formula	symmetry	case	functional	result
rock-salt SiC	-	+3.6% uniaxial strain parallel to [111]	GFN1-xTB (tight binding)	E$_{strained}$ − E$_{unstrained}$ 19.34 meV atom⁻¹; uniaxial stress (tension positive) 18.35 GPa
Cd2SeS	Pmn21	+0.5% biaxial strain in the (001) plane	Stillinger-Weber (force field)	E$_{strained}$ − E$_{unstrained}$ 0.427 meV atom⁻¹; half-trace of the in-plane stress tensor (compression negative) 0.519 GPa
Li$_{2}$TaNbO$_{6}$	R3	under biaxial strain of -2% in the (0001) plane	SevenNet-l3i5+D3(BJ) (machine-learned potential)	E$_{strained}$ − E$_{unstrained}$ 5.723 meV atom⁻¹; half-trace of the in-plane stress tensor (compression negative) -4.358 GPa
Sr$_{2}$ZrRuO$_{6}$	I4/m	under biaxial strain of -2.4% in the (100) plane	MACE-MPA-0 (machine-learned potential)	E$_{strained}$ − E$_{unstrained}$ 13.04 meV atom⁻¹; half-trace of the in-plane stress tensor (compression negative) -6.619 GPa
raspite-type PbWO$_{4}$	-	-0.5% uniaxial strain parallel to [100]	PET-OMat-S (machine-learned potential)	E$_{strained}$ − E$_{unstrained}$ 0.068 meV atom⁻¹; uniaxial stress (tension positive) -0.255 GPa
β-Y2Si2O7	C2/m	+1.5% biaxial strain in the (100) plane	PET-OMat-S (machine-learned potential)	E$_{strained}$ − E$_{unstrained}$ 3.620 meV atom⁻¹; half-trace of the in-plane stress tensor (compression negative) 2.892 GPa
La$_{2}$AuCoSb$_{4}$	P$\bar{4}$m2	under biaxial strain of -0.75% in the (001) plane	PET-OMat-S (machine-learned potential)	E$_{strained}$ − E$_{unstrained}$ 0.721 meV atom⁻¹; half-trace of the in-plane stress tensor (compression negative) -0.604 GPa
Li$_{8}$ZrO$_{6}$	R$\bar{3}$	applied [11$\bar{2}$0]–[1$\bar{1}$00] shear of +3.6%	SevenNet-l3i5+D3(BJ) (machine-learned potential)	E$_{strained}$ − E$_{unstrained}$ 2.037 meV atom⁻¹; stress in shear 2.045 GPa
orthorhombic ZnSiN2	Pna21	-0.75% uniaxial strain along [100]	MACE-MPA-0+D3(BJ) (machine-learned potential)	E$_{strained}$ − E$_{unstrained}$ 0.530 meV atom⁻¹; uniaxial stress (tension positive) -2.175 GPa
zinc-blende AlP	F-43m	+1.5% uniaxial strain along [001]	GFN1-xTB (tight binding)	E$_{strained}$ − E$_{unstrained}$ 1.032 meV atom⁻¹; uniaxial stress (tension positive) 1.031 GPa
WMoN2	P-3m1	-1% biaxial strain in the (0001) plane	PET-OMat-S (machine-learned potential)	E$_{strained}$ − E$_{unstrained}$ 4.396 meV atom⁻¹; half-trace of the in-plane stress tensor (compression negative) -7.114 GPa
HgZnSeTe	R3m	under biaxial strain of +1.2% in the (0001) plane	PET-OMAD-S+D3(BJ) (machine-learned potential)	E$_{strained}$ − E$_{unstrained}$ 2.357 meV atom⁻¹; half-trace of the in-plane stress tensor (compression negative) 1.103 GPa
AlN	-	under biaxial strain of +2% in the (0001) plane	GGA-PBEsol	E$_{strained}$ − E$_{unstrained}$ 11.12 meV atom⁻¹; half-trace of the in-plane stress tensor (compression negative) 8.336 GPa
Cd$_{4}$Se$_{3}$S	Pm$\bar{3}$m	under biaxial strain of +2% in the (001) plane	PET-OMAD-S (machine-learned potential)	E$_{strained}$ − E$_{unstrained}$ 7.191 meV atom⁻¹; half-trace of the in-plane stress tensor (compression negative) 2.492 GPa
MgSnCSe	R3m	under uniaxial strain of -2.4% in the [11$\bar{2}$0] direction, other dimensions fixed	rSCAN	E$_{strained}$ − E$_{unstrained}$ 4.163 meV atom⁻¹; uniaxial stress (tension positive) -2.622 GPa
AgFeF$_{4}$	Cmmm	-1.5% uniaxial strain parallel to [100]	MACE-MPA-0 (machine-learned potential)	E$_{strained}$ − E$_{unstrained}$ 1.212 meV atom⁻¹; uniaxial stress (tension positive) -1.673 GPa